First-principles data

CaPdNiP2 (I-4m2), +1.2% uniaxial strain along [001] | PET-OMat-S (machine-learned potential) | volume: 15.8 Å³/atom